When HfZr2VS8 (C222) is calculated with PBEsol+SOC, the DOS within ~0.4 eV of EF is 0.377 states/eV per atom, the largest atomic spin magnetic moment is 1.018 μB and the maximum absolute site-resolved orbital moment m_orb is 0.035 μB.
We ran AM05 on Sn8GePb7 (P-4) (at 1 GPa) and found that its DOS within ~0.4 eV of EF is 0.176 states/eV per atom.